Calculated properties

Compound; Space group; Theory; Mean atomic volume [Å³ per atom]
Cu2HgO4; C2/m; r2SCAN; 14.3